amorphous SiO2 surface with an OH density of 4.1 nm⁻², reaction MoF6 → MoF5* + F* at a full inhibitor layer of acetic acid (bound by AcOH + OH* → C2H3O2* + H2O; 3.4 per nm²), 1.45 nm² supercell, gas pressure 10 Pa by transition-state theory on r2SCAN+rVV10 (remark: not checked against measurements; an unconfirmed saddle; one patch of a glass that a learned potential made; the product can fall back, so it assumes a further step that takes 1 s; the slab has a lower form; with estimated vibrations) -> log10 of the net rate per site in s⁻¹, ignoring competing reactions (250 °C) -13.3, log10 of the net rate per site in s⁻¹, ignoring competing reactions (400 °C) -13.6, log10 of the net rate per site in s⁻¹, ignoring competing reactions (550 °C) -13.8
amorphous Si3N4 with 4.3×10¹⁴ cm⁻² NH2 and 4.3×10¹⁴ cm⁻² NH, reaction N-H* + MoCl5 → N-MoCl4* + HCl at a full inhibitor layer of dichlorodimethylsilane (bound by SiMe2Cl2 + H* → SiC2H6Cl* + HCl; 2.6 per nm²), less one molecule per cell,, 1.16 nm² supercell, gas pressure 10 Pa by transition-state theory on rev-vdW-DF2//r2SCAN+rVV10 (remark: not checked against measurements; its edge-sharing tetrahedra may be unusually reactive; one patch of a glass that a learned potential made; the slab has a lower form; with estimated vibrations) -> log10 of the net rate per site in s⁻¹, ignoring competing reactions (250 °C) -2.5, log10 of the net rate per site in s⁻¹, ignoring competing reactions (400 °C) -2.4, log10 of the net rate per site in s⁻¹, ignoring competing reactions (550 °C) -2.3
clean amorphous Al2O3, reaction MoCl5 → MoCl4* + Cl* at a full inhibitor layer of (dimethylamino)trimethylsilane (bound by SiMe3(NMe2) → SiC4H12N* + CH3*; 0.9 per nm²), 1.11 nm² supercell, gas pressure 10 Pa by transition-state theory on r2SCAN+rVV10 (remark: not checked against measurements; an unconfirmed saddle; one patch of a glass that a learned potential made; the product can fall back, so it assumes a further step that takes 1 s; with estimated vibrations) -> log10 of the net rate per site in s⁻¹, ignoring competing reactions (250 °C) 0.4, log10 of the net rate per site in s⁻¹, ignoring competing reactions (400 °C) -2.8, log10 of the net rate per site in s⁻¹, ignoring competing reactions (550 °C) -4.9
bare Ru(0001), reaction Ru(dmbd)(CO)3 → C9H9O3Ru* + H* (by C-H scission; Ru(dmbd)(CO)3 = tricarbonyl(2,3-dimethylbutadiene)ruthenium) at a full inhibitor layer of 3-hexyne (bound by hexyne → C6H9* + ½ H2; 3.2 per nm²), 1.57 nm² cell, gas at 10 Pa by transition-state theory on optB88-vdW//r2SCAN+rVV10 (remark: not checked against measurements; a product has no bond to the surface, and might desorb; assumes that the H is carried off; the inhibitors move aside, over an unknown barrier; with estimated vibrations) -> log10 of the net rate per site in s⁻¹, ignoring competing reactions (150 °C) -21.3, log10 of the net rate per site in s⁻¹, ignoring competing reactions (250 °C) -17.8, log10 of the net rate per site in s⁻¹, ignoring competing reactions (350 °C) -15.3
clean W(110) surface, reaction [C2H6N]* + HfCp2Cl2 → Cl* + [C2H6N]Hf(C5H5)2Cl (HfCp2Cl2 = dichlorobis(cyclopentadienyl)hafnium) at a full inhibitor layer of bis(dimethylamino)dimethylsilane (bound by SiMe2(NMe2)2 → SiC4H12N* + C2H6N*; 1.3 per nm²), 1.48 nm² supercell, gas pressure 10 Pa by transition-state theory on optB88-vdW//r2SCAN+rVV10 (remark: not checked against measurements; from a constrained structure, not a true saddle; with estimated vibrations) -> log10 of the net rate per site in s⁻¹, ignoring competing reactions (150 °C) -15.6, log10 of the net rate per site in s⁻¹, ignoring competing reactions (250 °C) -13.0, log10 of the net rate per site in s⁻¹, ignoring competing reactions (350 °C) -11.2